DFT results

| compound | space group | system | functional | remark | result |
|---|---|---|---|---|---|
| 3C-SiC | F-43m | bromine-for-carbon substitution, defects of charge +3, ignoring scattering from mobile carriers | r2SCAN + T-matrix and Boltzmann transport | this method missed its lab check on dopants that give free carriers; the defect's scattering is probably a little low; may not be converged in the phonon mesh | lattice thermal conductivity at 300 K (1e17 defects/cm³) 502 W/(m K); lattice thermal conductivity at 300 K (1e18 defects/cm³) 477 W/(m K); lattice thermal conductivity at 300 K (1e19 defects/cm³) 378 W/(m K); lattice thermal conductivity at 300 K (1e20 defects/cm³) 204 W/(m K) |
| w-AlN | - | oxygen-for-nitrogen substitution, charge state -1, off-center O, phonon-carrier scattering neglected, directionally averaged | r2SCAN + T-matrix and Boltzmann transport | this method missed its lab check on dopants that give free carriers; the defect's scattering is probably a little low | lattice thermal conductivity at 300 K (1e17 defects/cm³) 342 W/(m K); lattice thermal conductivity at 300 K (1e18 defects/cm³) 329 W/(m K); lattice thermal conductivity at 300 K (1e19 defects/cm³) 266 W/(m K); lattice thermal conductivity at 300 K (1e20 defects/cm³) 119 W/(m K); lattice thermal conductivity at 300 K (1e21 defects/cm³) 30.3 W/(m K) |